Computed values

Y2O3 (yttrium oxide) [R-3c]
functional: r2SCAN meta-GGA
ε_∞: 3.86
lowest zone-centre optical mode frequency: 153 cm-1
maximum zone-center phonon frequency with LO-TO splitting: 624 cm-1
observed: Y2O3 (Ia-3): electronic permittivity = 3.7 (from n squared)